{"formula": "orthorhombic BaSn", "sg": "No. 63", "case": "r²SCAN meta-GGA geometry, axes labelled b, a, c from longest to shortest", "xc": "DFT-r2SCAN", "ballistic conductance per unit area across the (001) plane [×10¹⁵ S/m²]": 0.125, "ballistic conductance per unit area across the (100) plane [×10¹⁵ S/m²]": 0.0879, "ballistic conductance per unit area across the (010) plane [×10¹⁵ S/m²]": 0.0423, "ballistic conductance per unit area across the (110) plane [×10¹⁵ S/m²]": 0.0848, "ballistic conductance per unit area across the (101) plane [×10¹⁵ S/m²]": 0.112, "ballistic conductance per unit area across the (011) plane [×10¹⁵ S/m²]": 0.118}
{"formula": "α-cristobalite SiO2(101) with 4.9 single silanols per nm²", "case": "C atom (in C4H10AlO4; bonded to H, O and 2 C) of the adsorbed product of the step O-AlMe(OiPr)* + O3 → O-Al(OiPr)(OOOMe)* (earlier: AlMe2(OiPr) monomer binds at O-H and loses Me as CH4), coverage 0.61 per nm²", "xc": "PBEsol ΔSCF on r²SCAN+rVV10 geometries", "remark": "its lab check passed, but had no case like this; the product may have lower forms", "C 1s core ionization energy (relative to the vacuum level of the surface with no adsorbate, calibrated using one experimental peak) [eV]": 291.97}
{"formula": "rock salt-type GaN:Ca,Hf (12.5% Ca, 12.5% Hf, relative to all cations)", "case": "fully relaxed, single Ga36Ca6Hf6N48 SQS", "xc": "HSE06 on r²SCAN+rVV10 geometries", "remark": "this method missed its lab check", "calculated band-gap energy (counting any defect levels) [eV]": 2.89}
{"formula": "a-In–Ga–Zn–O with cation ratio In:Ga:Zn = 10:1:1", "case": "O atom (bonded to 4 In at 2.13 to 2.44 Å), defect-free, melt-quenched sample 1", "xc": "DFT-r2SCAN", "remark": "such values missed their lab check; a learned potential made the glass", "nuclear quadrupole coupling constant C_Q of ¹⁷O [MHz]": 1.70, "quadrupolar asymmetry parameter ηQ": 0.43}
{"formula": "aqueous cleavage of the Si-O bond of SiF3-OB(OH)3⁻ (a cluster model of borosilicate glass) by water", "case": "in neat water with 3 additional explicit waters, associative route", "xc": "ωB97M-V/SMD//B3LYP-D4", "remark": "this method missed its lab check; no saddle was found, so a constrained structure stands in for it", "E_elec rel. to isolated reactants (TS4, Si-O breaking) [kJ/mol]": -15.3}
{"formula": "gaseous TaO(NH2)2", "case": "name: diamidooxotantalum", "xc": "binary-encounter-Bethe (BEB) theory on Hartree-Fock orbitals with an ωB97M-V threshold", "remark": "not checked against measurements; Hartree-Fock's electronic state may differ from DFT's", "Maxwellian-averaged ionization rate coefficient at an electron temperature of 2 eV [m³/s]": 4.5e-16, "Maxwellian-averaged ionization rate coefficient at an electron temperature of 3 eV [m³/s]": 2.8e-15, "Maxwellian-averaged ionization rate coefficient at an electron temperature of 5 eV [m³/s]": 1.6e-14, "Maxwellian-averaged ionization rate coefficient at an electron temperature of 10 eV [m³/s]": 7.6e-14}
{"formula": "m-HfO2", "case": "rhenium incorporated on the hafnium sublattice, energetically preferred configuration in each charge state", "xc": "DFT-HSE06", "remark": "the supercell may bias an open shell's anisotropy; not checked against measurements", "biaxial strain coefficient of the formation energy, (001) plane, tensile strain positive, charge state q = 0 [meV/%]": 71, "strain derivative of the defect formation energy under uniaxial tension along [100], charge state 0 [meV/%]": -4}
{"formula": "monoclinic HfZrO4", "sg": "No. 7", "case": "copper incorporated on the hafnium sublattice, polar orthorhombic phase, Hf and Zr in alternate (001) planes, charge -1, spin 1, about C1 symmetry, nucleus: O with 1 Cu at 2.07 Å, 2 Zr at 2.14 to 2.28 Å and 1 Hf at 2.25 Å, 2.07 Å from the atom with the most spin", "xc": "PBEsol on HSE06 geometries", "¹⁷O Fermi contact term [MHz]": -19.5, "anisotropic ¹⁷O hyperfine coupling constant b (A∥ = a + 2b) [MHz]": -10.8, "nuclear quadrupole coupling constant of ¹⁷O [MHz]": -2.84, "spin density integrated over the atom's Voronoi cell [electrons]": 0.134}